ZnTe (space group #216), interstitial H at the core of the 30° Shockley partial dislocation with Zn core atoms, Burgers vector 1/6⟨112⟩, line along ⟨110⟩, glide plane (111), core structure: glide set, unreconstructed, one defect per 17.3 Å of line
functional: r2SCAN
nearest-neighbor distance of H at the dislocation core, charge state -1: 1.64 Å
Löwdin Q(H), core site, charge state -1: -0.63 e
distance of the lowest-energy site from the dislocation core centre, charge state -1: 0.2 Å
Voronoi excess volume, before segregation, of its most favourable core site at charge -1: 5.3 %

GaSb (space group #216), interstitial H at the core of the 90° Shockley partial dislocation with Sb core atoms, Burgers vector 1/6⟨112⟩, line along ⟨110⟩, glide plane (111), core structure: glide set, with the double-period reconstruction, one defect per 17.3 Å of line
functional: r2SCAN
nearest-neighbour distance of H in the bulk, charge state +1: 1.77 Å
net charge on the hydrogen atom from Löwdin population analysis, for the bulk defect with total charge +1: -0.09 e